Computed values

aluminum (Al) (Fm-3m), substitutional Li; r2SCAN meta-GGA; local magnetic moment on Li 0 Bohr magnetons; trace of the relaxation volume tensor -0.2 Å^3; shortest lithium-aluminum distance 2.82 Å